DFT results

h-tungsten(VI) oxide [P6/mmm], strained +1.12% in shear between [11̄00] and [0001]; SOGGA; mean electron mass: 0.24 m_e; vs lab value: unstrained WO3 (P21/c): electron mass = 0.9 m_e (298 K, approximate value)
chalcopyrite-type zinc silicon phosphide; N12; mean electron mass: 0.36 m_e; vs lab value: electron mass = 0.11 m_e
ScOI [Pmmn]; GLLB-SC; mean electron mass: 1.64 m_e
monoclinic Lu₂ScAlO₆ [C2/m], +3% [010] uniaxial strain; DFT (PBEsol); mean electron mass: 0.55 m_e
monoclinic C₇H₅IO₂ [P2₁]; r²SCAN+D3(BJ); mean electron mass: 4.07 m_e
rhombohedral As₂S₂Se [R3̄m], (0001) in-plane biaxial strain of +1.5%; rev-vdW-DF2; mean electron mass: 0.16 m_e
C2H9N11O8 [C2/c], at 1.5 GPa; r²SCAN+rVV10 (remark: doubtful); mean electron mass: 5.25 m_e
orthorhombic CClN [Pmmn], pressurized to 3 GPa; rVV10; mean electron mass: 0.76 m_e
tetragonal Pb₄SnS₃Se₂ [I4/mmm]; LAK; mean electron mass: 0.20 m_e
orthorhombic Mg₂CdS₂Te [Cmc2₁]; DFT (PBEsol); mean electron mass: 0.19 m_e
HfSiO4 [I41/amd]; DFT (PBEsol) (remark: doubtful); mean electron mass: 3.03 m_e
CaZnAsI [R-3m], +1.8% shear strain between [1-100] and [0001]; r²SCAN+D3(BJ); mean electron mass: 0.15 m_e
rhombohedral Rb₃K₂AuSb₂ [R3̄m]; r2SCAN meta-GGA; mean electron mass: 0.22 m_e
gamma-tellurium dioxide, strained +6.75% in shear between [010] and [100]; TM; mean electron mass: 0.72 m_e
triclinic C₁₀H₅ClSe₃ [P1̄]; rVV10; mean electron mass: 2.05 m_e
orthorhombic C₃H₅Br₅NNb [Pna2₁]; r²SCAN+D3(BJ) (remark: doubtful); mean electron mass: 3.59 m_e
orthorhombic Ba₄O₂TeSe [Amm2]; r2SCAN meta-GGA; mean electron mass: 0.44 m_e
monoclinic InSbF₆ [C2/m], +1.5% [100] uniaxial strain; DFT-LDA; mean electron mass: 0.47 m_e
triclinic CaGa₂SSe₃ [P1]; HSE06 hybrid DFT; mean electron mass: 0.26 m_e
trigonal In₄Ga₂Se₅S [P3m1], pressurized to 2 GPa; r²SCAN+D3(BJ); mean electron mass: 0.13 m_e
KAlSe2 [C2/c]; SCAN; mean electron mass: 0.27 m_e
delafossite AgInO2 [R-3m], +1.2% shear strain between [11-20] and [0001]; r2SCAN meta-GGA; mean electron mass: 0.31 m_e
monoclinic Hf₂Zr₂S₅Se₃ [Pm], strained +4.5% in shear between [100] and [010]; r²SCAN+D3(BJ); mean electron mass: 0.47 m_e
n-decane (C₁₀H₂₂); HSE06+D3(BJ); mean electron mass: 2.42 m_e
monoclinic K₂ThCu₂S₄ [C2/m]; DFT (PBEsol); mean electron mass: 0.77 m_e
trigonal ordered In₀.₇₅Ga₀.₂₅Se [P3m1], -2.4% axial strain along [112̄0] at fixed cross-section; rev-vdW-DF2; mean electron mass: 0.06 m_e
hexagonal silver hydrogen fluoride [P6₃/mmc], (0001) in-plane biaxial strain of +2.4%; DFT (PBEsol); mean electron mass: 0.56 m_e
triclinic C₃H₃N₇S₃ [P1̄]; rVV10 (remark: doubtful); mean electron mass: 1.27 m_e
tetragonal Rb₂GeClBr₅ [I4mm]; HSE06 hybrid DFT; mean electron mass: 0.44 m_e
trigonal Mg₃Cd₃Se₄Te₂ [P3m1]; HSE06 hybrid DFT; mean electron mass: 0.16 m_e
C12H8AgN5O3 [C2], at 3 GPa; r²SCAN+D3(BJ); mean electron mass: 1.87 m_e
C16H11N3 [P-1], at 2 GPa; DFT-LDA (remark: doubtful); mean electron mass: 4.75 m_e